Simulation summary

formula, space group, theory, remark, relative energy E_rel (reference: Cm structure) [meV atom⁻¹]
wurtzite SiGe, P63mc, GFN1-xTB (tight binding), -, 30.81
ordered PbZr₀.₅Ti₀.₅O₃, R3m, MACE-MPA-0+D3(BJ) (machine-learned potential), -, -0.20
ZnSiO3, Ibam, MACE-MPA-0 (machine-learned potential), -, -283.4
ordered Si₀.₅Sn₀.₅, P6₃mc, DFT-PBE, -, 30.39
ordered Mg₀.₅Zn₀.₅O, P3m1, WC, doubtful: it includes the strain energy of another functional's geometry, -1.19
2H-carborundum, P6₃mc, DFT-PBEsol, -, -848.5
ordered In₀.₅Al₀.₅N, Pna2₁, PBEsol+D3(BJ), doubtful: it includes the strain energy of another functional's geometry, -84.71
LiAgF2, P63/mmc, SevenNet-0 (machine-learned potential), -, -15.67
zinc-blende germanium carbide, F4̄3m, DFT-r2SCAN, -, -405.7
CuPt-ordered In₀.₅Ga₀.₅Sb, -, DFT-PBEsol, -, -78.51
MgZn2O3, P-3m1, rigid-ion Morse (force field), -, -103.6
B-ditantalum pentoxide, -, MACE-MPA-0 (machine-learned potential), -, -54.85